DFT results

* ordered MgSnAs₀.₅P₁.₅ [C2]: Meep, on r2SCAN with the gap of HSE06 zone efficiency of a planar lens at 365 nm 12.2 %
* Pb₆WO₆(BO₃)₂ [Cmcm]: Meep, on r2SCAN+rVV10 with the gap of HSE06 zone efficiency of a planar lens at 365 nm 82.6 %
* Sr2MgWO6 [I4/m]: Meep, on r2SCAN with the gap of HSE06 zone efficiency of a planar lens at 365 nm 71.2 %
* ilmenite AgSbO₃ [R3̄]: Meep, on r2SCAN with the gap of HSE06 zone efficiency of a planar lens at 365 nm 43.6 %
* α-BiB3O6 [C2]: Meep, on r2SCAN with the gap of HSE06 zone efficiency of a planar lens at 365 nm 42 %
* chalcopyrite CdSiAs₂ [I4̄2d], gap: HSE06, wavelength: 365, pitch: 164, height: 292: an index that was given by hand (remark: with an index that was given by hand) zone efficiency of a planar lens at 365 nm 18.6 %, film refractive index at 365 nm 1.80, film extinction coefficient at 365 nm 3.62
* Tl2SnO3 [Pnma]: Meep, on r2SCAN with the gap of HSE06 zone efficiency of a planar lens at 365 nm 42.1 %
* Sc₂Ti₂O₇ [Fd3̄m]: Meep, on r2SCAN with the gap of HSE06 zone efficiency of a planar lens at 365 nm 85.9 %